[PBE+D3(BJ)] Bi2TeSe (P3m1): lattice constant a = 4.320 Å, lattice constant c = 23.13 Å
[DFT (PBEsol)] SiSn (Cm): lattice constant a = 13.98 Å, lattice constant b = 4.195 Å, lattice constant c = 5.998 Å, density = 4.584 g/cm³, mean distance to the nearest neighbour = 2.484 Å, β of the conventional cell = 114.9 °
[DFT (PBE)] silver chromium zirconium selenide AgCrZrSe4 (P2/m), Mg_Cr defect, 1 in 4: lattice constant a = 6.463 Å, lattice constant b = 3.773 Å, lattice constant c = 6.773 Å, mean distance from the doped site to its 6 nearest neighbours = 2.755 Å, change in volume per atom = 0.106 %
[DFT (PBEsol)] Pb3ZrTi2O9 (P4mm): lattice constant a = 3.947 Å, lattice constant c = 12.65 Å
[DFT (LDA)] titanium tantalum carbide TiTa3C3 (R3m): lattice constant a = 3.072 Å, lattice constant c = 29.79 Å
[DFT (PBE)] TiHfCN (P4/mmm), Nb substituting for Ti, 1 in 8: lattice constant a = 3.140 Å, lattice constant c = 4.510 Å, mean distance from the doped site to its 6 nearest neighbours = 2.257 Å, change in volume per atom = 0.506 %
[DFT (PBE)] MnP-type PtSi, As_Si defect, 1 in 16: lattice constant a = 5.679 Å, lattice constant b = 3.653 Å, lattice constant c = 5.997 Å, mean distance from the doped site to its 8 nearest neighbours = 2.716 Å, change in volume per atom = 1.122 %
[DFT (r2SCAN)] ZnGeN2 (R-3m): lattice constant a = 2.957 Å, lattice constant c = 15.10 Å
[DFT (PBEsol)] MnFeNi2 (Pmmm), Cu substituting for Mn, 1 in 8: lattice constant a = 2.482 Å, lattice constant b = 3.520 Å, lattice constant c = 4.957 Å, mean distance from the doped site to its 12 nearest neighbours = 2.497 Å, change in volume per atom = -0.004 %
[DFT (PBE)] Al4B4Sb5As3 (P3m1), Se_As defect (next to 4 B), 1 in 9: lattice constant a = 3.942 Å, lattice constant c = 26.30 Å, mean distance from the doped site to its 4 nearest neighbours = 2.678 Å, change in volume per atom = 1.187 %
[DFT (r2SCAN)] Y2PF3 (Cmmm), C_P defect, 1 in 4: lattice constant a = 7.871 Å, lattice constant b = 8.596 Å, lattice constant c = 4.071 Å, mean distance from the doped site to its 4 nearest neighbours = 2.547 Å, change in volume per atom = -3.886 %
[DFT (LDA)] Cd3S2Te (P3m1), under -3% of biaxial strain in the (0001) plane (on the ordered crystal's own axes): lattice constant a = 4.100 Å, lattice constant c = 10.70 Å
[DFT (PBEsol)] Ge5C3 (Pmm2), P_C defect (site 2 of 2), 16.7% P: lattice constant a = 3.516 Å, lattice constant b = 7.063 Å, lattice constant c = 4.943 Å, mean distance from the doped site to its 4 nearest neighbours = 2.308 Å, change in volume per atom = 8.246 %
[DFT (PBE)] lanthanum calcium tin oxide La2CaSnO6 (R-3), Bi_Sn defect, 1 in 4: lattice constant a = 6.048 Å, lattice constant c = 14.60 Å, mean distance from the doped site to its 6 nearest neighbours = 2.234 Å, change in volume per atom = 2.752 %
[DFT (PBE)] Ir2GaPb (P-6m2): lattice constant a = 3.934 Å, lattice constant c = 5.763 Å, density = 14.22 g/cm³, mean distance to the nearest neighbour = 2.640 Å, shortest distance between two atoms = 2.588 Å
[DFT (PBE)] hafnium zirconium titanium nitride Hf3ZrTi2N6 (Pm), S_N defect (site 6 of 6), 1 in 12: lattice constant a = 5.541 Å, lattice constant b = 3.206 Å, lattice constant c = 7.835 Å, mean distance from the doped site to its 6 nearest neighbours = 2.438 Å, change in volume per atom = 4.230 %